Computed values

Within vdW-DF2, a (110)-cut slab of Cd2ZnSe3 (t_film ≈ 8 Å, surface ∥ parent {21-30}_hex) is found to have an E_vac − E_VBM of 6.06 eV. The (100) surface of Li2TlAsS4 (space group I-42m) (16.5 Å film) was studied in HSE12+SOC, where its E_vac − E_VBM equals 6.66 eV. A (001)-cut slab of CaMgF4 (thickness t ≈ 8 Å (ordered-cell indices), Cl substitution at the outermost F sites) was studied in HSEsol, where its E_vac − E_VBM equals 8.35 eV. Within MS-PBEl, a (110)-cut slab of LiCl (ca. 12 Å thick, outermost lithium exchanged for copper) is found to have an E_vac − E_VBM of 6.58 eV.